PBE gives BaSrTi2O6 (P4/mmm) (P4/mmm order with 67% unlike pairs) a relative energy E_rel (reference: Fm-3m ordering) of -2.931 meV atom⁻¹.
rSCAN predicts that O6Pb2SbSc (P4/mmm) (P4/mmm chemical order, 33% hetero-pairs) (remark: doubtful: it includes the strain energy of another functional's geometry) has a relative energy E_rel (reference: Fm-3m ordering) of 71.43 meV atom⁻¹.
PBEsol predicts that O6Pb2SnTi (P4/mmm) (P4/mmm chemical order, 33% hetero-pairs) has a relative energy E_rel (reference: Fm-3m ordering) of 11.30 meV atom⁻¹.
PBE predicts that BaCaO6Ti2 (P4/mmm) (P4/mmm chemical order, 33% hetero-pairs) (remark: doubtful: it includes the strain energy of another functional's geometry) has a relative energy E_rel (reference: Fm-3m ordering) of -17.69 meV atom⁻¹.